Computed values

| Crystal | System | Method | Remark | Result |
|---|---|---|---|---|
| sublimation 1/2 Ga2(tBu)4(CH5N2)2(s) → GaC9H23N2(g) (CH5N2 has SMILES C[N-]N) | hypothetical molecular crystal isostructural with the Al analogue, space group P21/c, 2 f.u. per primitive cell, ordered approximation to a disordered crystal | PBE0-D4//rev-vdW-DF2 | the same calculation in rev-vdW-DF2 missed its lab check on differences between like compounds | energy of sublimation in the static-lattice approximation 139.3 kJ/mol; Δ_subH at 298 K 135.5 kJ/mol |
| solid Os(C12H13)(C5Me5) (C12H13 has SMILES CC1(C)C=CC=C2C=CC=C[C-]21) | molecular crystal, space group P21/c, Z = 4 in the primitive cell, hypothetical structure based on the Ru analogue | rev-vdW-DF2 | this method missed its lab check on differences between like compounds; this functional's sublimation energies depend on the pseudopotentials | energy of sublimation in the static-lattice approximation 116.1 kJ/mol; ΔH_sub(298 K) estimated as ΔE_static − 2RT 111.1 kJ/mol; intermolecular cohesive energy (molecules fixed in their crystal conformation) 120.2 kJ/mol; conformational energy change from the in-crystal to the relaxed gas-phase geometry -4.2 kJ/mol |
| solid Fe(C8H18N3)2(tmeda) (C8H18N3 has SMILES CC(C)(C)N=N[N-]C(C)(C)C) | C2/c molecular crystal with 2 formula units in the primitive unit cell | PBE0-D4//rev-vdW-DF2 | the same calculation in rev-vdW-DF2 missed its lab check on differences between like compounds | energy of sublimation in the static-lattice approximation 113.6 kJ/mol; ΔH_sub(298 K) estimated as ΔE_static − 2RT 108.6 kJ/mol; D4 vdW part of the vibrationless sublimation energy 133.5 kJ/mol |
| solid Cr(py)(CO)3 | P21/c molecular crystal with 4 formula units in the primitive unit cell | r2SCAN+rVV10//rev-vdW-DF2 | the same calculation in rev-vdW-DF2 missed its lab check on differences between like compounds | energy of sublimation in the static-lattice approximation 108.7 kJ/mol; Δ_subH at 298 K 102.3 kJ/mol |
| the sublimation 1/4 Ag4(C10H17N2)4(s) → AgC10H17N2(g) (C10H17N2 has SMILES CC1(C)CC2CC(C)(C)[N-]C2=N1) | molecular crystal, space group Fddd, 2 formula units per primitive cell, an ordered model of a disordered crystal | rev-vdW-DF2 | this method missed its lab check on differences between like compounds; this functional's sublimation energies depend on the pseudopotentials | energy of sublimation in the static-lattice approximation 305.4 kJ/mol; Δ_subH at 298 K 298.0 kJ/mol |
| solid Ni(C7H18P2)2 (C7H18P2 has SMILES CP(C)CCCP(C)C) | molecular crystal, space group C2/c, 2 formula units per primitive cell | PBE0-D4//rev-vdW-DF2 | the same calculation in rev-vdW-DF2 missed its lab check on differences between like compounds | energy of sublimation in the static-lattice approximation 100.9 kJ/mol; ΔH_sub(298 K) estimated as ΔE_static − 2RT 95.9 kJ/mol; D4 vdW part of the vibrationless sublimation energy 124.2 kJ/mol |
| solid-state Fe(C6H4NS)(C5H5) | molecular crystal, space group Pnma, Z = 4 | rev-vdW-DF2 | this method missed its lab check on differences between like compounds; this functional's sublimation energies depend on the pseudopotentials | energy of sublimation in the static-lattice approximation 108.4 kJ/mol; Δ_subH at 298 K 102.9 kJ/mol; intermolecular cohesive energy (molecules fixed in their crystal conformation) 113.8 kJ/mol; conformational energy change from the in-crystal to the relaxed gas-phase geometry -5.4 kJ/mol |
| sublimation 1/2 In2(C2H6NO)2(Et)4(s) → InC6H16NO(g) (C2H6NO has SMILES NCC[O-]) | molecular crystal, space group P21/c, Z = 2 in the primitive cell, hypothetical structure based on the Al analogue | rev-vdW-DF2 | this method missed its lab check on differences between like compounds; this functional's sublimation energies depend on the pseudopotentials | energy of sublimation in the static-lattice approximation 132.5 kJ/mol; Δ_subH at 298 K 128.4 kJ/mol |
| the sublimation 1/2 Ti2(thd)2(OiPr)6(s) → TiC20H40O5(g) | molecular crystal, space group P-1, 1 formula unit per primitive cell, hypothetical packing copied from the Hf analogue, an ordered model of a disordered crystal | r2SCAN+rVV10//rev-vdW-DF2 | the same calculation in rev-vdW-DF2 missed its lab check on differences between like compounds | energy of sublimation in the static-lattice approximation 180.5 kJ/mol; Δ_subH at 298 K 176.5 kJ/mol |
| sublimation 1/2 In2(C7H16NO2)2(Me)4(s) → InC9H22NO2(g) (C7H16NO2 has SMILES COCCNCC(C)(C)[O-]) | molecular crystal, space group P-1, Z = 2 in the primitive cell, hypothetical structure based on the Al analogue | rev-vdW-DF2 | this method missed its lab check on differences between like compounds; this functional's sublimation energies depend on the pseudopotentials | energy of sublimation in the static-lattice approximation 138.5 kJ/mol; ΔH_sub(298 K) estimated as ΔE_static − 2RT 133.6 kJ/mol |